Computed values

We ran PBE on Sm5Tl3 (I4/mcm) and found that its density is 9.36 g cm⁻³, its decomposition energy ΔE_d (compound minus competing phases) is 3 meV/atom and its DOS at the Fermi level is 0.99 per eV per atom.
We ran r2SCAN+rVV10 on LiErS2 (R-3m) and found that its density is 5.04 g cm⁻³ and its decomposition energy ΔE_d (compound minus competing phases) is -73 meV/atom.
When inverse spinel NiFe2O4 (Imma) is calculated with r2SCAN+U, the conduction band edge spin splitting is 0.67 eV.
When Sr2GeO4 (P2_1/c) is calculated with r2SCAN, the volume is 15 Å³/atom.
We ran PBEsol+DMFT at 600 K with a fixed double counting, paramagnetic on MgCoZn (Imma) and found that its charge gap of the paramagnetic DMFT solution is 0.0 eV, its DFT+DMFT mass enhancement factor is 2.1, its DMFT Sommerfeld coefficient per mole of formula units is 29.9 mJ/(mol K²), its largest instantaneous local magnetic moment along one axis from DMFT is 1.42 Bohr magnetons and its largest long-lived local moment along one axis in paramagnetic DMFT is 0.6 Bohr magnetons.
We ran r2SCAN on Rh2TiAl (Fm-3m) and found that its net magnetization is 0.0 Bohr magnetons per atom.
We ran r2SCAN on MnSeO4 (Cmcm) and found that its computed band gap is 1.8 eV.
When MnCo2PdN (P4/mmm) is calculated with PBE, the net magnetization is 1.3 Bohr magnetons per atom.
We ran PBE on CsLuSI2 (Pnma) and found that its computed band gap is 3.1 eV.
When RbPt4Tl (Cm) is calculated with LDA, the formation energy from the elements is -0.1 eV per atom.
When Rb2NaAg2O4 (Cmcm) is calculated with r2SCAN, the net magnetization is 0.0 Bohr magnetons per atom.
We ran r2SCAN on RbCON4H (P-1) and found that its formation energy from the elements is -0.4 eV per atom.
We ran G0W0 with the Bethe-Salpeter equation (from r2SCAN) on KPH2 (P21/m) and found that its computed optical band gap (G0W0-BSE) is 3.45 eV, its lowest direct excitonic transition energy from G₀W₀ and the Bethe–Salpeter equation is 3.45 eV and its computed electron–hole binding energy counted in the optical gap E_opt is 0.98 eV.
When Ca2AsCl (R-3m) is calculated with r2SCAN, the net magnetization is 0.0 Bohr magnetons per atom.
We ran r2SCAN+rVV10 on Y2HgSe4 (Fd-3m) and found that its volume is 29 Å³/atom.
When Th(SO4)2 (I4/m) is calculated with r2SCAN+rVV10, the computed band gap is 5.3 eV.
When K2RuNbO6 (P4/mmm) is calculated with r2SCAN, the formation energy from the elements is -2.1 eV per atom.
We ran r2SCAN on Ba2YCu4O8 (Cmmm) and found that its formation energy from the elements is -1.9 eV per atom.
We ran HSE06 on Ba2MnO4 (I4/mmm) and found that its lowering of the HSE06 energy gap when all spins are set parallel is 1.32 eV and its HSE06 band gap E_g for ferromagnetic ordering is 0.48 eV.
We ran r2SCAN on KAgAu2S2 (P-3m1) and found that its net magnetization is 0.0 Bohr magnetons per atom.
When RbTiCl3 (Cmcm) is calculated with r2SCAN+U+rVV10, the density is 3.04 g cm⁻³ and the decomposition energy ΔE_d (compound minus competing phases) is -57 meV/atom.
When K4BeSb2 (R-3m) is calculated with r2SCAN+rVV10, the formation energy from the elements is -0.5 eV per atom.
When CaMn4O5 (R-3m) is calculated with r2SCAN with spin-orbit coupling, self-consistent, the MCA constant K from self-consistent r2SCAN calculations is -1.52 MJ/m³ and the MAE per magnetic atom (r2SCAN, self-consistent) is -0.271 meV.
When La2ZnSi3 (P6/mmm) is calculated with r2SCAN, the formation energy from the elements is -0.8 eV per atom.